First-principles data

full matrix elements in PBEsol, on HSE06's bands gives MgSnN₂ (R-3m, rhombohedral) (carriers: electrons) a μe from full e–ph matrix elements of 1100 cm² V⁻¹ s⁻¹. Boltzmann equation in PET-MAD, on a structure that the potential relaxed and DFT didn't predicts that ScTi4Ni4CuGe5 (I-4) (temperature: 300) has a MLIP-BTE ⟨κ_lat⟩ at 300 K of 14.26 W/(m·K), a κL along the highest-κL direction (BTE, MLIP, 300 K) of 14.92 W/(m·K), a Boltzmann-transport lattice thermal conductivity κl along the poorest-conducting direction at 300 K from a machine-learned force field of 13.94 W/(m·K), a κph anisotropy ratio (max/min, 300 K, MLFF + BTE) of 1.07, a MLIP-BTE average κ_lat at 300 K with no isotope scattering of 15.10 W/(m·K) and an average phonon broadening relative to mode frequency at 300 K from the BTE with a machine-learning force field of 0.47 %. DFT (PBEsol) predicts that La6CuCd2 (P-62m) has a volume of 29.1 Å³/atom. r2SCAN meta-GGA predicts that the NiAs-type IrSb (11-20) surface has an E_surf of 1.16 J/m2.